First-principles data

BeCdSSe (P3m1, trigonal), (0001) in-plane biaxial strain of -1.5% / PBEsol / electron effective mass: 0.14 m₀
YScInN$_3$ (P3m1, trigonal) / LDA / electron effective mass: 0.45 m₀
antifluorite Li2Se (Fm-3m), -0.8% uniaxial strain along [001] / r2SCAN (remark: doubtful) / electron effective mass: 0.38 m₀
ordered Cd$_{0.25}$Zn$_{0.75}$O (P$\bar{4}$3m, cubic), keeping the MgZn$_3$O$_4$ lattice / PBEsol (remark: doubtful: the gap is so narrow that the bands may be inverted) / electron effective mass: 0.07 m₀
zinc-blende AlAs (F-43m), -3.6% uniaxial strain along [110], other dimensions held / AM05 (remark: doubtful) / electron effective mass: 0.31 m₀; vs measured: unstrained AlAs (F-43m): electron mass = 0.71 m_e (density-of-states, X minimum)
half-Heusler HfPtGe / PBE / electron effective mass: 1.01 m₀
cassiterite (tin dioxide), (001) in-plane biaxial strain of +3% / mBJ / electron effective mass: 0.29 m₀; vs measured: unstrained SnO2 (rutile, P42/mnm): electron mass = 0.24 m_e
magnesium germanium nitride (MgGeN$_2$) (P3m1, trigonal), (0001) in-plane biaxial strain of -1.5% / PBEsol / electron effective mass: 0.14 m₀
Na3As-type lithium phosphide / rSCAN / electron effective mass: 0.30 m₀
tetragonal barium peroxide (I4/mmm, tetragonal), P = 10 GPa / LDA / electron effective mass: 0.51 m₀
cubic aluminum phosphide / WC / electron effective mass: 0.32 m₀
sodium iodide (NaI) (Fm$\bar{3}$m, cubic), P = 2 GPa / PBEsol / electron effective mass: 0.25 m₀
antifluorite lithium telluride, uniaxial strain ε = +1.2% along [111] / PBE+D3 (remark: doubtful) / electron effective mass: 0.31 m₀
ordered AgAl$_{0.5}$In$_{0.5}$Te$_2$ (I$\bar{4}$, tetragonal) / optB88-vdW / electron effective mass: 0.06 m₀
ordered Cs$_{0.5}$Rb$_{0.5}$O$_3$Br (R3m, rhombohedral) / WC / electron effective mass: 0.74 m₀
B$_2$NP (P3m1, trigonal), (0001) in-plane biaxial strain of +0.75% / PBE / electron effective mass: 0.42 m₀
zinc sulfide (ZnS) (F$\bar{4}$3m, cubic), keeping the ZnSe lattice / PBEsol / electron effective mass: 0.14 m₀; vs measured: unstrained ZnS (cubic, F-43m): electron mass = 0.34 m_e
O3-lithium cobalt oxide, (10$\bar{1}$0) in-plane biaxial strain of -2% / PBEsol / electron effective mass: 1.53 m₀
cubic rubidium selenide, P = 0.5 GPa / PBEsol / electron effective mass: 0.31 m₀
AgGaTe2 (I-42d) / PBEsol (remark: doubtful: the gap is so narrow that the bands may be inverted) / electron effective mass: 0.03 m₀
HAlO2 (Pmn21) / PBE / electron effective mass: 0.38 m₀
potassium chloride (KCl) / PBEsol / electron effective mass: 0.44 m₀; vs measured: electron mass = 0.92 m_e (rock salt, polaron mass)
PbGe3O8 (Immm) / PBEsol / electron effective mass: 0.15 m₀
ordered Rb$_{0.25}$K$_{0.75}$F (Pm$\bar{3}$m, cubic) / PBEsol / electron effective mass: 0.52 m₀
ordered Cd$_{0.5}$Zn$_{0.5}$S$_{0.5}$Se$_{0.5}$ (P3m1, trigonal) / PBEsol / electron effective mass: 0.10 m₀
Sr4TeS3 (Pm-3m) / SCAN / electron effective mass: 0.39 m₀
hieratite (potassium hexafluorosilicate) / GLLB-SC (remark: doubtful: the pseudopotential, basis or grid may have caused an error) / electron effective mass: 0.68 m₀
O3-sodium cobalt oxide, (0001) in-plane biaxial strain of -0.5% / LDA / electron effective mass: 1.03 m₀
aluminum hydride (AlH$_3$) (R$\bar{3}$c, rhombohedral), P = 15 GPa / LDA (VWN) / electron effective mass: 0.33 m₀
w-boron arsenide / rSCAN / electron effective mass: 0.31 m₀
ringwoodite (magnesium orthosilicate), P = 7.5 GPa / vdW-DF-C09 / electron effective mass: 0.39 m₀
matlockite-type BaFI (P4/nmm, tetragonal) / PBE / electron effective mass: 0.52 m₀